Simulation summary

| formula | symmetry | theory | electronic permittivity by r2SCAN |
|---|---|---|---|
| lithium cyanate | No. 160 | r2SCAN | 2.45 |
| RbZnP3O9 | No. 155 | r2SCAN | 2.27 |
| ordered SrTe0.5S0.5 | No. 166 | r2SCAN | 4.91 |
| Zn3Te2S | I-4m2 | r2SCAN | 7.15 |
| ordered NI0.5Br0.5O3 | No. 1 | r2SCAN | 3.18 |
| CsLu3As2Se2 | No. 166 | r2SCAN | 8.60 |
| CsMg4P3 | No. 123 | r2SCAN | 5.88 |
| CsCaCl3 | P63/mmc | r2SCAN | 2.63 |